1. diamond cubic Si, H_i-Ag_Si pair, charge +1, spin 1/2, about C1 symmetry, nucleus: Si with 4 Si at 2.33 to 2.36 Å, 6.14 Å from the atom with the most spin: hybrid DFT (HSE06) (remark: the isotropic part lacks core polarization) principal ²⁹Si hyperfine value (smallest in size) -3.67 MHz, principal ²⁹Si hyperfine value (middle in size) -4.29 MHz, principal ²⁹Si hyperfine value (largest in size) -15.8 MHz